First-principles data

When Ta2N in P-31m (species: O2) is calculated with r²SCAN, the energy release (−ΔE) on reactive uptake of O2 is 8.34 eV per molecule and the O2 mass uptake (step 1) is 10.6 %.
When Ba8Pt5 in Amm2 (species: O2) is calculated with r2SCAN+rVV10, the energy release (−ΔE) on reactive uptake of O2 is 10.72 eV per molecule and the O2 mass uptake (step 1) is 0.5 %.
When Ni5Ge3 in C2/c (species: O2) is calculated with r²SCAN, the energy release (−ΔE) on reactive uptake of O2 is 5.06 eV per molecule and the O2 mass uptake (step 1) is 8.3 %.
We ran r2SCAN+rVV10 on the nickel gallium arsenide Ni8GaAs2 in Immm (species: O2) and found that its energy release (−ΔE) on reactive uptake of O2 is 5.53 eV per molecule and its O2 mass uptake (step 1) is 3.5 %.
We ran r²SCAN on anti-CdI2-type Ta2C (species: O2) and found that its energy release (−ΔE) on reactive uptake of O2 is 8.14 eV per molecule and its O2 mass uptake (step 1) is 7.1 %.
When MgHfIr2 in Fm-3m (species: O2) is calculated with r²SCAN, the energy release (−ΔE) on reactive uptake of O2 is 10.16 eV per molecule and the O2 mass uptake (step 1) is 2.7 %.
We ran r²SCAN on Ti2Ta2C3 in R-3m (species: O2) and found that its energy release (−ΔE) on reactive uptake of O2 is 9.71 eV per molecule and its O2 mass uptake (step 1) is 1.1 %.